First-principles data

* an O vacancy holding one H in amorphous InGaZnO4 of low density (5.24 g/cm³), Fermi level at the conduction band minimum, against ½O2 and ½H2: DD-PBE0 (remark: a learned potential made the glass; not checked against measurements; some of its traps are shallow in r2SCAN, and may ionise in a larger cell) formation energy standard deviation among defect sites, charge -1 0.52 eV
* amorphous indium zinc oxide (1:3 In:Zn) with one O replaced by N, Fermi level at the conduction band minimum, against ½N2 and ½O2: HSE06 (relaxed in HSE06) (remark: a learned potential made the glass; not checked against measurements, and a related check on crystals missed) formation energy standard deviation among defect sites, charge +1 0.53 eV, formation energy standard deviation among defect sites, charge 0 0.17 eV, formation energy standard deviation among defect sites, charge -1 0.24 eV
* an O vacancy holding two H in amorphous In-Ga-Zn oxide (In:Ga:Zn = 4:1:1), Fermi level at the conduction band minimum, against ½O2 and ½H2: DD-PBE0 (remark: a learned potential made the glass; not checked against measurements) formation energy standard deviation among defect sites, charge +2 0.33 eV, formation energy standard deviation among defect sites, charge 0 0.41 eV